r2SCAN run on diffusive transport of hydrogen along the Σ3[1-10](111) symmetric tilt GB in aluminum (fcc) (remark: this method missed its lab check) finished: Q ∥ [1-10] (incl. any defect formation) = 0.23 eV, Q ∥ [11-2] (incl. any defect formation) = 0.23 eV, activation energy in the easiest direction minus the bulk value = 0.02 eV, ΔQ + E_seg for the direction of lowest activation energy, with ΔQ = Q_gb − Q_bulk = -0.02 eV
RPBE//rev-vdW-DF2 run on the reaction NiCp(NO)* → Ni(NO)* + (Cp)* on Si-terminated NiSi2(111) precovered with 2.6 N(CH3)2 per nm², 1.15 nm² cell finished: TS energy vs. gas-phase reactant = 1.13 eV, difference in gas-referenced transition-state energy between the covered and clean surfaces (covered − clean) = 1.15 eV
HSE06 on r2SCAN geometries run on amorphous In-Ga-Zn oxide (In:Ga:Zn = 1:3:2), hydroxyl's H at interstitial H (charge -1; with two electrons trapped on metals) (remark: such values missed their lab check, which had only other elements; a learned potential made the glass; some sites may ionize in a larger cell; some sites include a lasting rearrangement of the glass; most sites are probably less stable than at charge +1) finished: avg. absolute ²H QCC (C_Q, 33 sites) = 0.251 MHz, min. absolute ²H QCC (C_Q, 33 sites) = 0.105 MHz, unsigned quadrupolar coupling C_Q of the ²H nucleus, greatest value among 33 sites = 0.303 MHz, standard deviation (1σ) of the magnitude of the ²H quadrupolar coupling constant C_Q over 33 sites = 0.048 MHz, ²H C_Q magnitude (mean of the 8 sites on O bonded to 1 Ga and 1 Zn) = 0.271 MHz, size of the quadrupole coupling C_Q of ²H (mean over the 7 sites where its O is bonded to 1 In, 1 Ga and 1 Zn) = 0.242 MHz
harmonic transition-state theory on RPBE//rev-vdW-DF2 run on the reaction TiCpCl2* → TiCl2* + (Cp)* on Si-terminated TiSi(210) (axes b < c < a) (remark: DFT didn't follow the whole path) finished: log10(k_1/s⁻¹), forward step, T = 200 °C = 1.8, log10(k_1/s⁻¹), forward step, T = 300 °C = 3.9, log10(k_1/s⁻¹), forward step, T = 400 °C = 5.3, log10 of the backward rate constant in site⁻¹ s⁻¹ at 300 °C and unit coverages = 7.8
HSE06 run on Sb on Bi's site in free-standing monolayer BiOCl finished: stable defect charge q (E_F = midgap) = 0.00 e, maximum stable defect charge q_max = 2 e, most negative stable charge state = 0.00 e
HSE06 on r2SCAN+rVV10 geometries run on polar orthorhombic (Pca21) ZrO2 with Si on 3.12% of the cation sites and Ti on 3.12% of the cation sites, stress-free, one quasi-random Zr30SiTiO64 cell, lowest unconstrained path found for polarization reversal in 32 formula units (remark: not checked against measurements; the polar phase is strongly distorted) finished: ferroelectric switching energy barrier = 0.8 meV per formula unit
r2SCAN run on Ru2Al3 [I4/mmm], nickel diffusion via vacancies, on Ru's site, paired with a vacancy of Ru, rich limits set by the pure elements or spontaneous vacancies, ignoring other compounds (remark: this method missed its lab check; an upper bound; diffusion in real samples may be far faster) finished: activation energy of diffusion with equilibrium vacancies, Ru-rich = 5.73 eV, activation energy of diffusion with equilibrium vacancies, Al-rich = 3.82 eV
PBEsol run on titanium nitride [Fm-3m], close-packed A-type step (square microfacet) on the Ti-terminated (111) surface, unreconstructed, one layer high, from the vicinal (113) surface with terraces 4.3 Å wide, second lowest-energy edge termination in PBEsol at midway chemical potentials, whose least coordinated atom is Ti with 3 neighbours, with 0.33 more N atoms per period than the crystal and its terraces would have (remark: the same calculation in r2SCAN+rVV10 missed its lab check; the unreconstructed terrace may be unstable against steps) finished: step energy per repeat unit at the midpoint of the pure-element chemical potential limits = -396 meV, formation energy per unit length of step edge (chemical potentials centered between the pure-element bounds) = -133.1 meV/Å, titanium-rich step-edge formation energy per repeat (μ_Ti at its pure-element value) = 251 meV, nitrogen-rich step-edge formation energy per repeat (μ_N at its pure-element value) = -1044 meV
RPBE//rev-vdW-DF2 run on CH3N(CH3)CH2CH2(ads) → N(CH3)2(ads) + C2H4(ads) on Ni2Al3(10-11) with Al termination finished: E_a from the adsorbed reactant = 1.14 eV
transition-state theory on PBEsol run on Hf/Pt(111) (single adatom, B step, triangular microfacet) (remark: the same calculation in r2SCAN+rVV10 missed its lab check on barriers; the adatom is metastable, as it's lower once it enters or rearranges the surface) finished: terrace hopping rate per path at 25 °C = 1.6e+09 s⁻¹, terrace hopping rate per path at 100 °C = 6.8e+09 s⁻¹, terrace hopping rate per path at 250 °C = 3.6e+10 s⁻¹, terrace hopping rate per path at 400 °C = 9e+10 s⁻¹
r2SCAN ΔSCF run on amorphous In-Ga-Zn oxide (In:Ga:Zn = 3:2:1), nearest metal to an H on metal at an O vacancy holding one H (charge -1; with two electrons trapped on metals) (remark: not checked against measurements; a learned potential made the glass; without the cell's charged background, about 0.2 eV higher per unit of positive charge; most sites may ionize in a larger cell; some sites include a lasting rearrangement of the glass; most sites are probably less stable than at charge +1) finished: Zn 2p core-level binding energy shift relative to the Zn average in the defect-free film (maximum over 4 sites where the atom is Zn) = 0.44 eV
r2SCAN+rVV10 run on a-SiC:H with 42 at.% H (modeled as Si40C44H60), reaction Si-H + HBr → Si-Br + H2 of one molecule with one Si-H bond, at one 1.49 Å bond picked for a low product, with the attacked Si bonded to 1 H and 3 C, and the leaving H to 1 Si, at the transition state (remark: the glass is a bond-switching model) finished: magnitude of the imaginary frequency with all other glass atoms fixed = 424 cm-1, r(Si_attacked–H_leaving) = 1.73 Å, Si···Br separation of the attacked centre and the guest molecule's Br = 3.06 Å, r(Br_mol···H_transferred) = 1.84 Å, distance between the leaving H and the transferred H = 0.88 Å